compound & symmetry & case & theory & result \\
\hline
HgGeSe & P21/m & (100) surface, 11.8 Å film & HSE06 hybrid DFT & theoretical VBM–CBM gap 0.00 eV \\
Bi$_{2}$AuPd$_{3}$Sb$_{6}$ & R$\bar{3}$ & - & HSE06 hybrid DFT & theoretical VBM–CBM gap 0.00 eV \\
β-As$_{2}$Te$_{3}$ & R$\bar{3}$m & 2D sheet, 1 layer & MS2 & m$_{h}$* (harmonic average over directions) 0.224 m₀ \\
(100)-oriented Ga$_{2}$AuPt$_{2}$ surface & P4/mbm & 11.1 Å film & DFT-LDA & vacuum work function 5.08 eV \\